crystal	system	theory	result
intermediate in the gas-phase formation of Al(C2H5)3 and Zn(C2H5)F from Al(C2H5)2F and Zn(C2H5)2 via ligand exchange	singlet, containing both reactant and product bonds, off the reaction pathway	ωB97X-D3(BJ)	Al-F distance (bond that the reaction breaks) 1.76 Å; Al-F Mayer bond order (bond that the reaction breaks) 0.71; Zn-C distance (bond that the reaction breaks) 2.08 Å; Zn-C Mayer bond order (bond that the reaction breaks) 0.65; Al-C distance (bond that the reaction forms) 2.22 Å; Al-C Mayer bond order (bond that the reaction forms) 0.44
product complex for the gas-phase ligand-exchange reaction NbH3F2 + AlH3 → NbH4F + AlH2F	singlet state	ωB97X-D3(BJ)	Al-F distance (bond that the reaction forms) 1.65 Å; Al-F Mayer bond order (bond that the reaction forms) 1.09
precursor complex in the gas-phase ligand metathesis of W(CH3)F5 with Al(CH3)3 giving W(CH3)2F4 and Al(CH3)2F	singlet state	ωB97X-D3(BJ)	Al-F distance (bond that the reaction forms) 2.12 Å; Al-F Mayer bond order (bond that the reaction forms) 0.20